DFT results

PdPtCdPb (Cmcm), (151) surface
functional: r2SCAN meta-GGA
surface energy γ: 0.9 J/m2

GeSiB5 (C2), (001) surface
functional: r2SCAN meta-GGA
surface energy γ: 2.5 J/m2

orthorhombic Al$_{5}$As$_{3}$S$_{3}$ (I2$_{1}$2$_{1}$2$_{1}$), (010) surface
functional: r2SCAN+rVV10
remark: may be polar
surface energy γ: 1.1 J/m2

cubic LuTaOs$_{2}$ (Fm$\bar{3}$m), (111) surface
functional: r2SCAN+rVV10
surface energy γ: 3.2 J/m2

monoclinic Na$_{7}$Mg$_{8}$CdOF$_{23}$ (Pm), (010) surface
functional: r2SCAN+rVV10
surface energy γ: 0.8 J/m2

monoclinic NiTi$_{2}$S$_{4}$ (C2/m), (11$\bar{2}$) surface
functional: r2SCAN meta-GGA
surface energy γ: 0.5 J/m2

triclinic Na$_{3}$GaO$_{2}$(O$_{2}$) (P$\bar{1}$), (111) surface
functional: r2SCAN meta-GGA
surface energy γ: 0.5 J/m2

ScZrCu2As3 (P21/m), (001) surface
functional: r2SCAN meta-GGA
surface energy γ: 0.6 J/m2

orthorhombic MoCd$_{7}$As$_{16}$ (I222), (010) surface
functional: r2SCAN+rVV10
surface energy γ: 0.6 J/m2

tetragonal CaSiN$_{2}$ (I$\bar{4}$2d), (301) surface
functional: r2SCAN meta-GGA
surface energy γ: 1.9 J/m2

triclinic Ca$_{5}$MgMn$_{11}$BeP$_{12}$ (P1), (10$\bar{1}$) surface
functional: r2SCAN meta-GGA
remark: may be polar
surface energy γ: 1.2 J/m2

rhombohedral Rb$_{3}$AuSe$_{2}$ (R$\bar{3}$c), (10$\bar{1}$1) surface
functional: r2SCAN+rVV10
surface energy γ: 0.4 J/m2